Simulation summary

TM gives NiAs-type SnCu [P63/mmc] (+1.2% biaxial strain in the (10-10) plane) a calculated band gap of 0.00 eV. r²SCAN gives Hg2SnTe4Zn [R3m] a mean electron effective mass of 0.10 m_e. r²SCAN gives O2SSeSnSr2 [Cm] a hole mass (harmonic mean over directions) of 1.062 m_e, a highest zone-centre vibration of the computed cell of 595.9 cm⁻¹ and an energy of mixing from Sr2SnO2S2 and Sr2SnO2Se2 in the C2/m structure of 3.976 meV/atom. GGA-PBEsol gives AsCs2LiNa3Sb [Pm] a bulk modulus of 14 GPa. r²SCAN+SOC predicts that Hf4PdPt [P4/mmm] (uniaxially strained by +2.4% along [001]) has a density of states within about 0.2 eV of the Fermi level of 0.571 states/eV per atom and a uniaxial stress, positive in tension of 1.846 GPa. r²SCAN+D3(BJ) gives P3W2 [P63/mmc] a density of states within about 0.2 eV of the Fermi level of 0.725 states/eV per atom. HSE12 predicts that LaOsSc [P4/nmm] has a calculated band gap of 0.00 eV. MS-B86bl gives MoNiSi3Zr [Amm2] (at the lattice parameters of ZrHfNiSi3) a density of states within about 0.2 eV of the Fermi level of 0.494 states/eV per atom. HSE gives LaMo2Si2C [P4/mmm] a density of states within about 0.2 eV of the Fermi level of 0.295 states/eV per atom. HSE gives N4Nb3Zr [Pm-3m] a volume of 10.8 Å³/atom. MACE-MPA-0 (machine-learned potential) gives C6Si3Ta2Ti [P3m1] (remark: without LO-TO splitting) a highest zone-center phonon frequency of 691 cm-1. r²SCAN gives Ga5P2Sb3 [R3m] a lowest optical phonon at the zone centre (negative if imaginary) of 38.13 cm⁻¹, a mean lattice thermal conductivity at 300 K of 17.84 W/(m K), a lattice thermal conductivity across the c axis at 300 K of 19.92 W/(m K) and a mean lattice thermal conductivity at 300 K with a single isotope of each element of 18.23 W/(m K). r²SCAN gives Ge5S2Se2Te [R3m] (remark: doubtful: it relaxed to a cell whose proportions differ from the given one's by over 8%) a calculated band gap of 0.42 eV. DSH predicts that Ga3In3N8Y2 [P3m1] (at the lattice parameters of Sc2In3Ga3N8) has a calculated smallest direct gap of 2.153 eV. GW (G₀W₀@HSE06) predicts that HSe2Ta [R3m] (at the lattice parameters of TaS2H) has a calculated smallest direct gap of 2.936 eV. GGA-PBEsol gives CoCuSn8 [C222] (remark: without LO-TO splitting) a highest zone-center phonon frequency of 198 cm-1.